Relaxed structures from a DFT study of an O vacancy holding one H in amorphous Sn-Zn oxide (Sn:Zn = 1:1)

They can include metastable forms and reference structures, such as a clean host or a free molecule. Learned potentials proposed many of the starting structures, and made any amorphous part.

A periodic cell (O93Sn31Zn31), relaxed in r2SCAN:
155
Lattice="12.4516 0 0 0 12.4516 0 0 0 12.4516" pbc="T T T"
Sn 3.874 3.147 0.041
O 7.085 4.808 0.116
O 4.592 7.048 0.149
O 1.984 3.805 0.28
Zn 8.835 7.698 0.342
Zn 5.507 8.892 0.399
Sn 4.022 11.874 0.486
O 10.424 6.359 0.602
O 10.144 9.097 0.584
Zn 1.942 9.709 0.557
O 6.03 11.34 0.72
O 9.305 3.355 0.761
O 3.684 1.375 0.969
O 7.075 7.668 1.179
O 11.887 4.324 1.332
Sn 5.873 5.877 1.297
O 0.807 6.538 1.362
O 0.799 0.748 1.469
O 7.188 1.631 1.504
Sn 0.643 2.748 1.485
O 4.503 4.346 1.65
Sn 7.661 11.985 1.709
O 9.645 12.194 2.073
O 12.239 10.445 2.237
Zn 2.326 7.097 2.284
O 8.128 10.033 2.253
Sn 10.245 10.207 2.26
O 5.262 9.368 2.373
O 3.546 11.606 2.439
Zn 8.852 4.072 2.524
Sn 11.643 6.058 2.492
O 2.261 9.003 2.579
Zn 3.129 1.015 2.93
O 2.14 2.924 2.998
O 6.94 4.268 3.014
Zn 0.162 12.169 2.979
O 5.739 6.725 3.116
Sn 6.942 8.606 3.08
O 11.835 2.447 3.161
O 11.361 7.915 3.152
Zn 10.203 1.211 3.308
O 10.033 5.234 3.329
Sn 6.796 2.151 3.478
O 6.988 0.1 3.572
O 4.768 2.156 3.588
O 2.852 5.813 3.558
Zn 0.442 9.084 3.57
Sn 3.797 9.943 3.566
Sn 3.78 3.978 3.672
O 8.815 2.444 3.882
O 8.089 7.348 4.124
O 1.55 0.49 4.179
Zn 11.078 3.901 4.338
O 9.961 9.875 4.283
O 11.212 0.009 4.357
O 12.421 5.347 4.373
Zn 0.875 2.303 4.471
Sn 6.776 5.729 4.57
Zn 9.932 7.899 4.556
O 4.321 8.391 4.837
O 6.641 9.735 4.877
O 4.849 5.142 5.065
O 1.395 7.731 5.239
O 0.23 10.303 5.212
O 3.298 11.027 5.178
Zn 7.171 11.604 5.248
Sn 3.266 6.71 5.324
O 6.696 2.501 5.49
O 8.283 4.896 5.54
O 3.402 2.999 5.592
Sn 10.708 11.13 5.717
Zn 4.87 1.815 5.88
O 10.587 2.812 5.871
Sn 1.38 11.924 5.882
Sn 8.585 2.981 6.092
O 0.759 3.011 6.19
Sn 0.143 6.303 6.17
O 10.704 7.133 6.159
O 5.647 0.036 6.422
O 6.581 6.736 6.443
Sn 5.929 8.628 6.379
O 8.769 11.734 6.385
O 2.037 5.492 6.471
Zn 0.773 9.093 6.616
O 2.706 0.578 6.932
O 12.121 12.273 6.938
Zn 9.083 6.015 6.953
O 4.046 7.269 7.108
Sn 3.999 11.518 7.105
Sn 2.454 3.667 7.206
O 10.428 9.906 7.334
O 2.035 10.347 7.37
Sn 11.738 3.284 7.52
O 4.845 9.794 7.543
O 9.357 4.189 7.711
O 8.192 1.851 7.755
O 11.811 5.246 7.753
Zn 5.298 5.901 7.761
O 7.422 9.191 7.777
O 0.42 7.73 7.906
Zn 3.193 8.761 7.909
Zn 6.62 0.811 8.03
Zn 10.75 8.136 8.055
O 4.148 4.378 8.207
Sn 8.801 10.843 8.242
O 5.016 1.692 8.62
O 9.146 7.06 8.564
Zn 11.685 0.456 8.738
O 1.152 3.265 8.664
O 10.874 2.292 8.994
O 3.483 11.457 9.131
Zn 1.498 11.234 9.158
O 7.217 11.808 9.173
Sn 8.897 3.037 9.254
O 10.11 11.983 9.334
O 6.98 3.984 9.516
Zn 10.915 5.794 9.525
O 5.732 6.825 9.507
Sn 7.656 8.22 9.553
Sn 5.046 3.347 9.728
O 0.238 9.912 9.681
O 3.121 8.482 9.826
O 0.807 0.428 9.922
Zn 3.685 0.768 9.852
O 9.054 9.667 9.914
Sn 0.945 8.045 10.032
O 11.457 7.501 10.285
Zn 4.139 10.105 10.417
Zn 10.923 10.323 10.426
O 9.492 4.623 10.509
O 3.206 2.474 10.606
Zn 1.04 3.087 10.562
O 2.048 6.315 10.596
Zn 7.475 5.446 10.676
Sn 4.034 6.698 10.675
O 6.186 9.47 10.767
O 8.564 1.919 10.896
O 12.178 4.78 10.966
Zn 9.706 0.298 11.136
O 4.444 4.758 11.107
O 8.018 7.163 11.145
Sn 6.716 11.388 11.085
O 4.89 12.225 11.098
O 5.686 2.519 11.616
O 11.205 11.721 11.835
Sn 0.459 0.231 11.938
O 12.403 2.207 11.965
O 0.896 8.514 12.01
O 8.263 11.956 12.141
Sn 10.633 4.5 12.203
Zn 1.155 5.544 12.168
O 2.082 11.552 12.167
Sn 7.516 2.809 12.382
Zn 11.556 7.953 12.359
O 3.872 9.86 12.372

A periodic cell (HO92Sn31Zn31, charge +1), relaxed in r2SCAN:
155
Lattice="12.4516 0 0 0 12.4516 0 0 0 12.4516" pbc="T T T"
Sn 3.843 3.253 0.045
O 6.948 4.967 0.2
O 1.991 3.989 0.38
Zn 8.787 7.788 0.378
Sn 4.079 11.965 0.492
O 4.031 6.948 0.697
Zn 11.947 8.415 0.719
O 10.173 9.106 0.692
Zn 5.616 9.234 0.702
Zn 2.067 9.775 0.665
O 3.682 1.45 0.929
O 9.257 3.292 0.871
O 10.064 6.332 0.861
O 5.929 11.268 0.912
O 11.848 4.412 1.121
O 6.911 7.781 1.088
O 0.616 6.741 1.284
O 0.758 0.77 1.44
O 7.103 1.649 1.405
Sn 0.635 2.813 1.404
Sn 5.741 5.982 1.399
Sn 7.616 11.995 1.62
O 4.588 4.276 1.716
O 9.61 12.236 1.931
Zn 2.423 6.966 2.008
O 12.239 10.341 2.174
O 8.116 10.027 2.285
Sn 10.198 10.308 2.307
O 3.385 11.56 2.362
Sn 11.51 6.024 2.455
O 2.285 8.94 2.545
Zn 8.844 3.992 2.607
O 5.338 9.386 2.618
Zn 3.089 1.02 2.869
O 2.112 2.947 2.938
Zn 0.263 12.072 2.91
Zn 10.268 1.237 3.09
O 11.801 2.538 3.068
O 11.389 7.896 3.139
O 6.972 4.17 3.152
O 5.928 6.743 3.238
Sn 7.044 8.613 3.26
Sn 6.711 2.049 3.404
O 6.967 0.025 3.513
O 10.009 5.141 3.471
O 3.028 5.844 3.474
O 4.703 2.076 3.566
Zn 0.504 9.032 3.613
Sn 3.742 9.927 3.582
Sn 3.782 3.947 3.662
O 8.79 2.272 3.867
O 1.553 0.538 4.116
O 8.294 7.28 4.131
O 11.221 12.437 4.145
O 0.047 5.306 4.172
O 9.962 9.943 4.296
Zn 0.868 2.348 4.383
Zn 11.112 3.868 4.422
Sn 6.963 5.65 4.615
Zn 10.057 7.99 4.634
O 4.445 8.445 4.93
O 4.993 5.119 5.123
O 1.664 7.814 5.114
O 6.861 9.635 5.084
O 3.358 11.061 5.137
Sn 3.509 6.712 5.245
O 0.309 10.382 5.16
Zn 7.162 11.601 5.252
O 6.617 2.172 5.457
O 3.365 3.03 5.486
Sn 10.795 11.236 5.642
Zn 4.67 1.597 5.843
O 8.187 4.561 5.793
Sn 0.386 6.357 5.835
Sn 1.464 12.04 5.843
Sn 8.522 2.579 5.923
O 10.495 2.885 5.986
O 11.447 7.79 6.01
O 0.67 3.057 6.113
O 2.184 5.52 6.258
O 8.842 12.007 6.318
O 6.876 6.674 6.475
Sn 5.988 8.536 6.533
Zn 1.016 9.136 6.537
O 5.698 12.322 6.525
O 12.144 0.003 6.794
O 2.976 0.679 6.764
Sn 2.381 3.693 7.073
O 4.42 7.077 7.111
Sn 4.007 11.378 7.128
Zn 8.651 5.665 7.25
O 10.396 10.075 7.266
O 1.99 10.681 7.286
O 11.961 5.445 7.379
Sn 11.708 3.477 7.533
Zn 5.469 5.471 7.487
O 4.704 9.597 7.643
O 8.15 2.105 7.848
Zn 11.023 8.325 7.823
O 7.445 9.203 7.917
O 1.381 7.914 7.999
Zn 6.618 0.868 8.054
O 3.926 4.374 8.136
Zn 3.284 8.253 8.104
O 9.423 7.087 8.18
Sn 8.863 11.061 8.185
O 9.819 4.442 8.325
Zn 11.738 0.466 8.629
O 5.115 1.858 8.643
O 1.092 3.445 8.593
O 11.043 2.27 8.986
O 6.462 4.748 9.096
Zn 1.554 11.415 9.067
O 3.527 11.572 9.141
O 7.262 11.842 9.114
Zn 11.02 5.891 9.218
O 10.135 12.152 9.315
Sn 9.16 2.893 9.396
Sn 8.347 8.194 9.381
O 11.492 7.72 9.626
O 0.302 10.106 9.581
Sn 4.911 3.554 9.678
O 0.841 0.564 9.883
Zn 4.032 0.821 9.898
O 9.273 9.832 9.869
Sn 0.931 8.229 10.021
O 3.117 8.502 10.065
Zn 1.235 2.597 10.274
Zn 11.066 10.428 10.389
O 5.532 7.165 10.493
Zn 3.774 10.291 10.541
O 3.234 2.48 10.604
H 5.791 8.081 10.692
Zn 7.058 5.654 10.756
O 1.732 6.419 10.764
O 8.498 1.737 10.89
O 8.715 4.277 10.892
O 11.619 5.005 10.873
Sn 6.7 10.949 10.924
O 8.263 7.17 11.009
Zn 9.604 0.139 11.217
O 4.236 4.881 11.165
Sn 3.638 6.798 11.166
O 5.031 12.207 11.16
O 5.697 2.766 11.49
O 11.248 11.745 11.84
Sn 0.511 0.234 11.927
O 0.164 2.239 11.873
O 0.869 8.853 11.963
Zn 0.754 5.415 12.111
O 2.191 11.588 12.057
O 8.127 11.758 12.092
Sn 10.255 4.678 12.235
Sn 7.53 2.925 12.294
O 3.951 9.833 12.415

A periodic cell (HO92Sn31Zn31, charge +1), relaxed in HSE06:
155
Lattice="12.4516 0 0 0 12.4516 0 0 0 12.4516" pbc="T T T"
Sn 3.847 3.25 0.05
O 6.936 4.972 0.21
O 1.997 3.971 0.387
Zn 8.785 7.778 0.377
Sn 4.079 11.961 0.494
Zn 2.075 9.775 0.642
O 4.026 6.936 0.692
O 10.152 9.106 0.733
Zn 5.63 9.262 0.71
Zn 11.939 8.43 0.758
O 3.708 1.446 0.923
O 9.244 3.313 0.861
O 10.078 6.323 0.85
O 5.927 11.289 0.931
O 11.844 4.389 1.123
O 6.906 7.784 1.1
O 0.617 6.716 1.287
O 0.748 0.773 1.435
O 7.119 1.67 1.416
Sn 0.64 2.804 1.402
Sn 5.73 5.991 1.392
Sn 7.608 12.011 1.627
O 4.582 4.286 1.717
O 9.593 12.233 1.943
Zn 2.416 6.962 2.022
O 12.206 10.341 2.188
O 8.098 10.045 2.313
Sn 10.175 10.319 2.322
Sn 11.52 6.007 2.443
O 3.401 11.556 2.363
Zn 8.831 4.007 2.605
O 2.28 8.943 2.55
O 5.332 9.38 2.627
Zn 3.097 1.018 2.862
O 2.126 2.937 2.928
Zn 0.249 12.078 2.908
Zn 10.26 1.234 3.116
O 11.817 2.524 3.069
O 11.403 7.869 3.126
O 6.97 4.167 3.176
O 5.924 6.734 3.223
Sn 7.034 8.61 3.256
Sn 6.718 2.06 3.413
O 6.977 0.047 3.515
O 10.024 5.139 3.452
O 3.019 5.833 3.489
O 4.714 2.092 3.577
Zn 0.489 9.037 3.616
Sn 3.736 9.917 3.576
Sn 3.781 3.949 3.657
O 8.79 2.288 3.881
O 1.551 0.52 4.121
O 8.269 7.277 4.123
O 0.048 5.307 4.164
O 11.201 12.413 4.151
O 9.976 9.927 4.297
Zn 0.892 2.336 4.38
Zn 11.121 3.86 4.404
Sn 6.937 5.66 4.614
Zn 10.058 7.969 4.605
O 4.437 8.427 4.92
O 4.981 5.123 5.107
O 1.661 7.798 5.126
O 6.844 9.619 5.08
O 3.347 11.028 5.133
Sn 3.502 6.707 5.248
O 0.308 10.373 5.169
Zn 7.159 11.591 5.25
O 6.63 2.173 5.459
O 3.351 3.045 5.481
Sn 10.8 11.215 5.647
Zn 4.659 1.599 5.823
O 8.169 4.59 5.79
Sn 0.38 6.346 5.819
Sn 1.461 12.023 5.838
Sn 8.513 2.628 5.92
O 10.48 2.918 5.988
O 11.438 7.755 5.999
O 0.659 3.078 6.097
O 2.177 5.532 6.266
O 8.846 11.959 6.324
O 6.852 6.681 6.462
Sn 5.977 8.531 6.525
Zn 1.048 9.129 6.538
O 5.688 12.32 6.522
O 2.979 0.661 6.732
O 12.15 12.441 6.782
Sn 2.367 3.71 7.059
O 4.41 7.076 7.104
Sn 4.003 11.375 7.112
Zn 8.653 5.683 7.248
O 10.412 10.072 7.275
O 1.994 10.69 7.282
O 11.981 5.437 7.376
Sn 11.708 3.483 7.519
Zn 5.449 5.475 7.505
O 4.697 9.597 7.614
O 8.163 2.131 7.836
Zn 11.026 8.306 7.812
O 7.423 9.187 7.929
Zn 6.634 0.872 8.037
O 1.391 7.936 8.027
O 3.917 4.34 8.131
Zn 3.294 8.247 8.127
O 9.416 7.1 8.187
Sn 8.878 11.057 8.184
O 9.822 4.458 8.325
Zn 11.737 0.479 8.617
O 1.09 3.417 8.568
O 5.149 1.861 8.674
O 11.028 2.282 8.955
O 6.434 4.753 9.109
Zn 1.574 11.412 9.074
O 3.547 11.567 9.125
O 7.285 11.844 9.108
Zn 11.044 5.887 9.226
O 10.142 12.147 9.309
Sn 9.162 2.916 9.387
Sn 8.352 8.208 9.376
O 11.511 7.715 9.618
O 0.329 10.108 9.614
Sn 4.901 3.552 9.685
O 0.836 0.556 9.883
Zn 4.064 0.812 9.898
O 9.277 9.836 9.858
Sn 0.934 8.233 10.036
O 3.127 8.495 10.089
Zn 1.259 2.575 10.256
Zn 11.078 10.456 10.371
O 5.512 7.156 10.508
Zn 3.83 10.282 10.528
O 3.252 2.473 10.613
H 5.772 8.071 10.681
Zn 7.053 5.658 10.763
O 1.735 6.43 10.773
O 8.509 1.772 10.882
O 8.722 4.287 10.893
O 11.616 4.992 10.885
Sn 6.721 10.965 10.915
O 8.232 7.197 10.994
Zn 9.598 0.154 11.21
O 4.213 4.872 11.162
Sn 3.631 6.788 11.173
O 5.029 12.178 11.165
O 5.702 2.789 11.502
O 11.253 11.77 11.829
Sn 0.514 0.24 11.925
O 0.193 2.232 11.872
O 0.857 8.834 11.979
Zn 0.758 5.405 12.114
O 2.187 11.607 12.073
O 8.113 11.792 12.098
Sn 10.257 4.676 12.237
Sn 7.531 2.934 12.292
O 3.957 9.852 12.419

A periodic cell (HO92Sn31Zn31, charge +1), relaxed in r2SCAN:
155
Lattice="12.4516 0 0 0 12.4516 0 0 0 12.4516" pbc="T T T"
O 7.128 4.865 0.106
O 4.712 7.117 0.087
O 2.06 3.92 0.38
Sn 4.083 11.941 0.396
Zn 2.101 9.719 0.527
Zn 9.001 7.715 0.561
Zn 5.418 8.968 0.599
O 10.232 9.139 0.746
O 5.978 11.171 0.725
O 9.341 3.217 0.841
Zn 12.011 8.499 0.764
O 3.665 1.414 0.871
O 10.174 6.227 0.877
O 7.108 7.723 1.143
O 11.976 4.395 1.328
Sn 5.885 5.887 1.286
O 0.537 6.81 1.345
O 7.124 1.601 1.404
O 0.737 0.717 1.461
Sn 0.7 2.763 1.467
O 4.602 4.318 1.608
Sn 7.612 11.947 1.59
O 9.596 12.214 1.957
O 8.115 10.027 2.28
O 12.224 10.257 2.29
O 3.509 11.583 2.322
O 2.285 9.014 2.444
Sn 10.18 10.296 2.41
Zn 2.044 7.09 2.46
O 5.293 9.347 2.462
Zn 8.86 3.969 2.56
Sn 11.47 6.046 2.587
Zn 3.143 0.985 2.872
Zn 0.263 12.021 2.917
O 2.151 2.866 2.987
Zn 10.281 1.233 3.111
O 11.861 2.465 3.143
O 6.982 4.176 3.11
O 5.86 6.7 3.111
Sn 6.989 8.581 3.149
O 11.259 7.901 3.29
Sn 6.72 2.041 3.4
O 2.944 5.772 3.41
O 6.932 0.011 3.477
O 4.724 2.112 3.463
O 9.994 5.066 3.504
Sn 3.75 9.941 3.513
Sn 3.814 3.929 3.626
Zn 0.401 9.015 3.825
O 8.784 2.27 3.858
O 1.554 0.401 4.141
O 8.171 7.278 4.132
O 11.175 12.341 4.123
Zn 11.245 3.879 4.446
O 12.411 5.455 4.384
O 9.862 9.889 4.377
Zn 0.921 2.211 4.457
Sn 6.855 5.673 4.605
O 4.349 8.393 4.749
Zn 9.918 7.936 4.767
O 6.681 9.695 4.903
O 4.895 5.114 4.989
O 1.502 7.722 4.95
O 3.307 10.973 5.145
Sn 3.374 6.678 5.179
Zn 7.141 11.588 5.21
O 6.633 2.283 5.431
O 0.154 10.266 5.362
O 3.426 3 5.552
Sn 10.71 11.218 5.662
O 8.173 4.733 5.817
Sn 8.534 2.767 5.876
Sn 1.422 11.868 5.868
O 10.523 2.894 5.957
Zn 4.797 1.762 6.095
O 0.717 3.058 6.105
Sn 0.289 6.517 6.143
O 2.134 5.529 6.282
O 8.807 11.83 6.345
O 6.604 6.765 6.395
O 10.711 7.166 6.385
Sn 5.808 8.62 6.351
O 5.707 12.391 6.491
O 2.837 0.603 6.795
O 12.104 12.363 6.854
O 4.11 7.261 6.992
Sn 2.432 3.749 7.104
Zn 9.074 5.917 7.056
Sn 4.01 11.462 7.093
O 10.509 9.907 7.281
Zn 0.099 9.587 7.376
O 1.957 10.521 7.372
Sn 11.761 3.392 7.529
O 4.664 9.684 7.575
O 8.238 2.065 7.731
O 12.313 5.307 7.684
Zn 5.344 5.93 7.725
Zn 2.883 8.598 7.683
O 7.346 9.333 7.669
O 1.008 7.871 7.775
Zn 6.734 0.846 8.03
O 4.127 4.459 8.157
O 9.959 4.531 8.176
Sn 8.813 10.875 8.165
Zn 10.306 8.103 8.275
O 5.118 1.817 8.486
O 1.208 3.198 8.582
O 8.674 6.96 8.62
Zn 11.644 0.503 8.667
O 10.924 2.291 8.981
Zn 1.533 11.406 9.14
O 3.509 11.587 9.12
O 7.306 11.839 9.132
Sn 8.992 3.139 9.272
O 7.007 4.154 9.341
O 10.132 11.945 9.294
Zn 11.257 5.621 9.392
Sn 7.45 8.31 9.42
O 0.214 9.964 9.436
O 5.702 6.998 9.512
Sn 5.107 3.47 9.638
O 3.072 8.471 9.738
O 9.18 9.493 9.668
Zn 3.991 0.837 9.828
O 11.444 7.5 9.761
O 0.762 0.517 9.918
Sn 0.908 8.065 9.989
Zn 3.842 10.161 10.322
Zn 1.241 2.633 10.371
Zn 10.955 10.345 10.371
O 3.282 2.487 10.55
Zn 7.535 5.52 10.619
Sn 3.964 6.777 10.679
O 8.536 1.893 10.812
O 9.239 4.521 10.796
O 1.966 6.421 10.758
O 4.426 4.846 11.024
O 12.009 4.89 11.034
Sn 6.685 11.027 10.953
Zn 9.595 0.229 11.081
O 5.059 12.273 11.087
O 7.886 7.367 11.227
O 5.724 2.653 11.515
O 11.193 11.713 11.784
O 0.145 2.223 11.935
H 7.167 7.56 11.867
O 0.836 8.839 11.863
Sn 0.45 0.206 11.952
O 8.162 11.833 12.036
O 2.139 11.577 12.066
Zn 1.032 5.501 12.222
O 3.94 9.864 12.21
Sn 7.565 2.84 12.322
Sn 10.546 4.536 12.311
Sn 3.904 3.212 12.432

A periodic cell (HO92Sn31Zn31, charge +1), relaxed in HSE06:
155
Lattice="12.4516 0 0 0 12.4516 0 0 0 12.4516" pbc="T T T"
O 7.122 4.861 0.131
O 4.714 7.127 0.062
O 2.074 3.915 0.396
Sn 4.083 11.944 0.397
Zn 2.102 9.728 0.5
Zn 8.998 7.709 0.565
Zn 5.422 8.994 0.589
O 5.973 11.196 0.749
O 9.329 3.239 0.835
Zn 12.005 8.492 0.793
O 10.221 9.136 0.776
O 3.678 1.415 0.865
O 10.183 6.226 0.88
O 7.099 7.731 1.125
O 11.968 4.372 1.329
Sn 5.866 5.907 1.26
O 7.14 1.614 1.423
O 0.538 6.786 1.351
O 0.708 0.726 1.465
Sn 0.709 2.761 1.468
O 4.6 4.338 1.595
Sn 7.603 11.955 1.607
O 9.581 12.205 1.98
O 8.101 10.035 2.301
O 12.197 10.264 2.309
O 3.522 11.582 2.321
O 2.281 9.018 2.441
Sn 10.164 10.3 2.417
Zn 2.047 7.093 2.455
O 5.278 9.33 2.461
Zn 8.849 3.975 2.567
Sn 11.485 6.028 2.585
Zn 3.16 0.985 2.874
Zn 0.241 12.033 2.929
O 2.163 2.863 2.984
Zn 10.275 1.231 3.141
O 11.873 2.461 3.147
O 6.982 4.164 3.145
O 5.872 6.689 3.083
Sn 6.975 8.58 3.138
O 11.271 7.876 3.276
Sn 6.724 2.049 3.417
O 4.735 2.139 3.45
O 2.936 5.764 3.413
O 6.939 0.029 3.486
O 10.006 5.065 3.489
Sn 3.74 9.936 3.503
Sn 3.817 3.934 3.618
Zn 0.381 9.015 3.834
O 8.782 2.277 3.88
O 8.148 7.281 4.12
O 1.55 0.386 4.153
O 11.16 12.339 4.156
Zn 11.248 3.874 4.438
O 12.409 5.455 4.384
O 9.882 9.877 4.375
Zn 0.936 2.204 4.456
Sn 6.839 5.68 4.596
Zn 9.916 7.914 4.736
O 4.333 8.382 4.73
O 6.662 9.683 4.894
O 4.884 5.124 4.963
O 1.493 7.709 4.958
O 3.299 10.955 5.136
Sn 3.359 6.676 5.169
Zn 7.128 11.579 5.215
O 6.642 2.279 5.442
O 0.153 10.264 5.37
O 3.432 3.009 5.562
Sn 10.709 11.196 5.674
O 8.155 4.75 5.815
Sn 8.526 2.798 5.88
Sn 1.414 11.856 5.87
O 10.507 2.932 5.968
Zn 4.812 1.79 6.146
O 0.71 3.053 6.106
Sn 0.289 6.51 6.136
O 2.129 5.529 6.278
Sn 5.783 8.615 6.329
O 6.566 6.773 6.367
O 10.728 7.157 6.361
O 8.807 11.786 6.359
O 5.696 12.389 6.504
O 2.824 0.582 6.788
O 12.102 12.332 6.86
Zn 9.128 5.901 7.035
O 4.089 7.263 6.969
Sn 2.421 3.757 7.092
Sn 4.002 11.458 7.075
O 10.51 9.898 7.296
Zn 0.111 9.592 7.387
O 1.96 10.525 7.371
Sn 11.76 3.394 7.523
O 4.649 9.683 7.54
O 8.24 2.096 7.729
O 12.303 5.301 7.666
Zn 5.315 5.938 7.711
Zn 2.872 8.595 7.683
O 7.308 9.327 7.681
O 1.002 7.867 7.786
Zn 6.755 0.843 8.031
O 4.127 4.443 8.15
O 9.969 4.528 8.194
Sn 8.803 10.854 8.175
Zn 10.316 8.099 8.27
O 5.143 1.834 8.49
O 1.212 3.211 8.567
O 8.689 6.964 8.579
Zn 11.633 0.494 8.668
O 10.919 2.287 8.955
Zn 1.564 11.409 9.147
O 3.539 11.581 9.108
O 7.319 11.837 9.141
Sn 8.995 3.148 9.278
O 10.123 11.924 9.298
O 7.006 4.149 9.368
Zn 11.281 5.62 9.399
Sn 7.454 8.272 9.385
O 0.238 9.964 9.447
O 5.686 7.024 9.491
Sn 5.107 3.481 9.642
O 3.081 8.469 9.744
O 9.142 9.484 9.669
Zn 4.041 0.831 9.823
O 11.463 7.503 9.752
O 0.76 0.505 9.922
Sn 0.914 8.073 9.996
Zn 1.28 2.583 10.338
Zn 3.924 10.142 10.292
Zn 10.972 10.359 10.361
O 3.313 2.487 10.551
Zn 7.538 5.498 10.662
Sn 3.963 6.782 10.668
O 8.54 1.916 10.821
O 9.25 4.522 10.801
O 1.974 6.44 10.758
O 4.421 4.858 11.008
Sn 6.695 11.033 10.964
Zn 9.582 0.226 11.082
O 11.997 4.896 11.055
O 5.069 12.271 11.103
O 7.862 7.37 11.203
O 5.728 2.68 11.527
O 11.201 11.732 11.776
O 0.197 2.219 11.932
H 7.164 7.581 11.853
O 0.821 8.825 11.872
Sn 0.452 0.215 11.96
O 2.133 11.601 12.089
O 8.147 11.852 12.054
Zn 1.041 5.487 12.212
O 3.941 9.89 12.2
Sn 7.563 2.837 12.334
Sn 10.541 4.546 12.32
Sn 3.909 3.21 12.435

A periodic cell (HO92Sn31Zn31, charge +1), relaxed in r2SCAN:
155
Lattice="12.4516 0 0 0 12.4516 0 0 0 12.4516" pbc="T T T"
O 4.63 7.115 0.134
O 7.138 4.827 0.238
O 2.079 3.943 0.374
Zn 8.852 7.694 0.365
Sn 4.08 11.946 0.425
Zn 11.909 8.348 0.539
Zn 2.078 9.682 0.51
Zn 5.47 8.94 0.594
O 10.183 9.084 0.643
O 5.998 11.205 0.72
O 10.141 6.252 0.833
O 3.647 1.43 0.875
O 9.394 3.156 0.906
O 7.065 7.718 1.214
O 11.985 4.421 1.297
Sn 5.867 5.934 1.289
O 0.52 6.824 1.316
O 7.177 1.544 1.398
O 0.729 0.748 1.476
Sn 0.717 2.794 1.469
O 4.629 4.311 1.623
Sn 7.668 11.878 1.598
O 9.652 12.127 1.987
O 8.14 9.962 2.297
O 12.224 10.311 2.316
O 3.523 11.596 2.338
O 2.294 9.015 2.416
Sn 10.204 10.149 2.374
Sn 11.418 6.085 2.538
Zn 1.971 7.087 2.529
O 5.33 9.38 2.474
Zn 8.854 3.932 2.59
Zn 3.131 0.987 2.886
Zn 0.2 12.072 2.944
O 2.152 2.879 2.998
Zn 10.295 1.192 3.102
O 11.85 2.496 3.129
O 6.994 4.104 3.179
O 5.866 6.66 3.166
O 11.189 7.972 3.184
Sn 6.988 8.538 3.179
Sn 6.733 1.979 3.397
O 3.001 5.769 3.379
O 4.736 2.087 3.466
O 9.967 5.093 3.492
Sn 3.756 9.931 3.497
O 6.957 12.404 3.473
Sn 3.838 3.915 3.617
Zn 0.386 9.046 3.787
O 8.804 2.218 3.87
O 1.559 0.419 4.143
O 8.175 7.25 4.209
O 11.235 0.022 4.279
O 12.416 5.483 4.293
Zn 11.226 3.912 4.426
O 9.876 9.932 4.386
Zn 0.885 2.219 4.453
Sn 6.878 5.619 4.622
Zn 9.921 7.956 4.745
O 1.581 7.714 4.815
O 4.423 8.411 4.757
O 4.917 5.088 5.021
O 6.785 9.643 4.974
Sn 3.454 6.68 5.13
O 3.33 10.986 5.119
Zn 7.168 11.566 5.216
O 6.65 2.162 5.438
O 0.162 10.259 5.377
O 3.436 2.981 5.543
Sn 10.71 11.222 5.698
Sn 8.542 2.669 5.882
O 8.101 4.623 5.885
Sn 1.44 11.876 5.86
O 10.515 2.949 5.969
Sn 0.386 6.525 6.042
Zn 4.786 1.714 6.077
O 0.716 3.049 6.122
O 2.176 5.521 6.23
O 11.135 7.596 6.198
Sn 5.881 8.586 6.401
O 8.806 11.863 6.378
O 6.658 6.702 6.49
O 5.721 12.342 6.502
O 2.87 0.596 6.806
O 12.149 12.309 6.915
O 4.159 7.245 6.954
Sn 2.439 3.738 7.085
Sn 4.023 11.42 7.08
Zn 0.177 9.496 7.27
O 2.036 10.512 7.329
Zn 8.465 5.676 7.416
O 10.431 9.94 7.381
Sn 11.745 3.441 7.528
O 12.149 5.38 7.553
O 4.723 9.66 7.591
Zn 2.973 8.581 7.701
O 8.24 2.027 7.761
Zn 5.285 5.897 7.757
O 1.145 7.825 7.751
O 7.39 9.338 7.839
Zn 6.717 0.818 8.025
Zn 10.445 8 7.987
O 4.095 4.43 8.174
Sn 8.796 10.904 8.208
O 9.862 4.537 8.304
O 5.129 1.816 8.488
O 8.808 7.114 8.535
O 1.181 3.335 8.595
Zn 11.67 0.514 8.677
O 10.942 2.291 8.967
Zn 1.588 11.431 9.078
O 3.564 11.562 9.127
O 7.316 11.86 9.182
Sn 8.999 3.042 9.329
O 7.004 4.226 9.301
O 0.323 9.947 9.309
O 10.161 11.933 9.321
Zn 11.179 5.69 9.353
O 5.654 7 9.473
Sn 7.449 8.21 9.535
Sn 5.127 3.466 9.642
O 11.469 7.565 9.64
Zn 3.992 0.837 9.817
O 3.105 8.458 9.757
O 0.812 0.521 9.91
Sn 0.954 8.032 9.912
O 9.173 9.585 10.008
Zn 1.283 2.636 10.339
Zn 3.87 10.14 10.349
Zn 11.207 10.422 10.291
O 3.308 2.501 10.546
O 1.967 6.391 10.73
Sn 3.969 6.772 10.706
O 8.51 1.758 10.836
Zn 7.436 5.476 10.779
H 8.964 9.978 10.879
O 9.07 4.305 10.956
O 4.473 4.852 11.038
O 11.908 4.962 11.007
Sn 6.595 11.036 10.98
Zn 9.616 0.161 11.138
O 5.052 12.359 11.135
O 7.878 7.265 11.19
O 5.776 2.681 11.514
O 0.814 8.848 11.778
O 11.265 11.707 11.771
O 0.188 2.249 11.914
Sn 0.501 0.238 11.965
O 8.243 11.592 12.029
O 2.147 11.565 12.087
Zn 1.007 5.485 12.191
O 3.959 9.867 12.242
Sn 7.627 2.83 12.34
Sn 10.514 4.527 12.332
Sn 3.934 3.221 12.442
